crystal, space group, method, result
AlReO4, C2/m, r²SCANh, computed E_g^dir 0.60 eV; D_calc 7.94 g/cc; formation energy ΔE_cp relative to the most competing phases -5 meV per atom
chalcopyrite LiAlTe2, -, HSE06+D3, computed E_g^dir 2.94 eV; computed SOC-corrected band gap 2.69 eV; D_calc 4.29 g/cc; formation energy ΔE_cp relative to the most competing phases -49 meV per atom
NaGeNbO5, P21/c, hybrid DFT (HSE06), computed E_g^dir 4.88 eV
LiMgOF, P4/nmm, hybrid DFT (HSE06), computed E_g^dir 7.33 eV